KMoO(PO4)Cl (P4/nmm, tetragonal); harmonic phonons (r2SCAN+U, with PBEsol+U's Born charges); lowest optical phonon frequency at Γ from r2SCAN+U (negative if imaginary) -29 1/cm; r2SCAN+U maximum zone-center phonon frequency without the nonanalytic correction 1147 1/cm; r2SCAN+U frequency of the lowest cell-doubling zone-boundary phonon (imaginary modes listed as negative) -29 1/cm; r2SCAN+U most negative phonon frequency (0 if no imaginary modes) -29 1/cm; maximum phonon frequency (r2SCAN+U) 1175 1/cm
Ti8Sb(0 0 1) slab (I4/mmm, tetragonal); r2SCAN meta-GGA; workfunction 3.72 eV
HfZr2(10-11) slab (P6/mmm, hexagonal); r2SCAN meta-GGA; specific surface energy 1.94 J/m²
CsBiCdTe3 (Cmcm, orthorhombic); G0W0 from r2SCAN; calculated G₀W₀ gap 1.51 eV
Ni21Sn2P6 (Fm-3m, cubic); r2SCAN meta-GGA; modulus of rigidity 62 GPa; Young's modulus E 168 GPa
CaBi2Ta2O9 (Cmc21, orthorhombic); r2SCAN+rVV10; bulk modulus 88 GPa
Ir8As23P (Pm); r2SCAN meta-GGA; E_form -0.50 eV atom⁻¹
NiSi32 (I-43m, cubic), spin polarisation off; r2SCAN+rVV10; calculated energy band gap 0.36 eV
ordered Mg0.5Cd0.5Se (P-4m2, tetragonal), Ag_Cd; the study of a defect (r2SCAN+rVV10, along one configuration coordinate); full width at half maximum of the defect emission at 300 K 0.28 eV; Huang-Rhys factor of the defect 8.9
Zn3WN4 (Pmn21, orthorhombic); HSE06 hybrid DFT; HSE06 conduction-band complexity factor 1.1; minimum eigenvalue of the electron effective mass tensor at the HSE06 level 0.67 m0; maximum eigenvalue of the electron effective mass tensor at the HSE06 level 1.41 m0; min[E_CB2(k) − E_CB1(k)] for k near the CBM (HSE06) 0.02 eV; assured n-type complexity factor calculated with the HSE06 hybrid functional 1.1; assured HSE06 electron DOS effective mass 0.93 m0
Ag2Ta4O11 (R-3c, rhombohedral); HSE06, of the electrons alone, at long wavelengths; linear birefringence 0.073; index of refraction 2.235
ordered Zr0.75Ti0.25O2 (I-42m, tetragonal), Mg_Zr; r2SCAN, against HSE06's band edges; acceptor ionization energy 1.18 eV; depth of the defect's deepest level from the nearer band edge 1.18 eV; photon energy ħω_max at the maximum of the defect emission band 2.97 eV; classical capture barrier 1.77 eV
SrZrN2 (R-3m, rhombohedral), temperature: 300; Boltzmann equation in PET-MAD, on a structure that the potential relaxed and DFT didn't; average lattice thermal conductivity at 300 K from the Boltzmann transport equation with a machine-learned potential 6.66 W m-1 K-1; highest principal lattice thermal conductivity at 300 K from the Peierls–Boltzmann equation with a machine-learned force field 6.94 W m-1 K-1; lowest directional lattice thermal conductivity at 300 K from the Boltzmann transport equation with a machine-learning interatomic potential 6.09 W m-1 K-1; MLIP-based Boltzmann-transport lattice thermal conductivity anisotropy (highest/lowest direction) at 300 K 1.14; directionally averaged lattice thermal conductivity κL of the isotopically pure crystal at 300 K from the phonon BTE with an ML potential 6.71 W m-1 K-1; average phonon linewidth-to-frequency ratio at 300 K from the Boltzmann transport equation with a machine-learned interatomic potential 4.44 %
Sr2MnSi2O7 (P-421m, tetragonal); r2SCAN+U+rVV10; modulus of rigidity 39 GPa; Young's modulus E 103 GPa
Sr2La2O5 (Cmcm, orthorhombic); r2SCAN+rVV10; density 5.69 g cm⁻³; energy above the convex hull of competing phases 64 meV atom⁻¹; cohesive energy (E_coh) 6.32 eV atom⁻¹
Ca2CdP2 (Cmc21); derived from a search for surface states (r2SCAN); surface band gap as a percentage of the bulk gap at the semi-local level 94 %
CeCuGe (P63/mmc), (10-13) surface; r2SCAN meta-GGA; specific surface energy 1.27 J/m²
LaBi3Te6 (C2/m, monoclinic); r2SCAN meta-GGA; modulus of rigidity 11 GPa; Young's modulus E 27 GPa
Ti7V16WO32 (I-42m, tetragonal); r2SCAN+U; maximum atomic magnetic moment μ_max 2.14 μB; net magnetization 0.00 T; FM stabilisation energy against the most favourable competing order -195 meV per magnetic atom
Sc3Al5O12 (Ia-3d, cubic); DFT-LDA; density 3.99 g cm⁻³; energy above the convex hull of competing phases 45 meV atom⁻¹
α-La2WO6, Ce_La; the study of a defect in HSE06 (with r2SCAN's lattice and size correction); depth of the defect donor level from the conduction band edge (HSE06 hybrid functional) 1.86 eV; HSE06 defect acceptor level above the VBM 3.84 eV; HSE06 energy separation between the deepest defect level and the nearest band edge 1.86 eV
Sr8As5I (I-4); r2SCAN+rVV10; CBM effective mass 1.34 m0
Ag4HgGe2S7 (Cc, monoclinic); the study of doping limits (r2SCAN, against HSE06's band edges); depth of the n-type pinning level below the bottom of the conduction band 0.518 eV; lowest Fermi level attainable by p-type doping, referenced to the VBM 0.48 eV
Ti6C2N (C2/m, monoclinic); r2SCAN meta-GGA; total magnetic moment per atom 0.05 μ_B/atom
GdMg2Ru(0 4 1) slab (Cmcm, orthorhombic); r2SCAN meta-GGA; specific surface energy 1.00 J/m²
Sc4Al2O (I4/mmm, tetragonal); r2SCAN meta-GGA; elongation of the Wulff shape 1; ECS flatness 1.53; largest {hkl} Wulff area fraction 35 %; Wulff-shape surface energy Σγ_hkl A_hkl/ΣA_hkl 1.18 J/m²; 5 nm particle formation energy -0.948 eV atom⁻¹; degree of sphericity of the equilibrium crystal habit 0.92
Ca3Mg4Sn4 (Immm); r2SCAN+rVV10; average volume per atom 26.2 Å^3/atom
Cu2SiTe3 (Cc, monoclinic); r2SCAN meta-GGA; bulk modulus 58 GPa
Ti2Ag (I4/mmm, tetragonal); r2SCAN meta-GGA; modulus of rigidity 49 GPa; Young's modulus E 130 GPa
Fe5Ge(0 0 1) slab (C2/m, monoclinic); r2SCAN meta-GGA; specific surface energy 2.14 J/m²
GaAl2N3 (Cmc21, orthorhombic); r2SCAN meta-GGA; E_form -1.30 eV atom⁻¹
Th3Sn (Pm-3m, cubic); r2SCAN meta-GGA; density 11.22 g cm⁻³; energy above the convex hull of competing phases 40 meV atom⁻¹; cohesive energy (E_coh) 5.61 eV atom⁻¹; total density of states (TDOS) at EF 1.19 per eV per atom